Calculated properties

crystal, symmetry, system, method, result
rhombohedral In₆GaSb₇, R3m, -, DFT-PBEsol, calculated band gap 0.00 eV
trigonal Ga₃AlN₂P₂, P3m1, at the lattice parameters of Ga₃AlN₂As₂, DFT-PBEsol, calculated band gap 0.00 eV
orthorhombic ordered Ge₀.₅Si₀.₅O₂, Cmmm, -, DFT (r2SCAN), lattice constant a 6.047 Å; lattice constant b 6.112 Å; lattice constant c 2.776 Å; density 5.332 g/cm³; mean distance to the nearest neighbour 1.804 Å
VPd2Ag, Fmmm, -, DFT-PBEsol, volume 14.6 Å³ per atom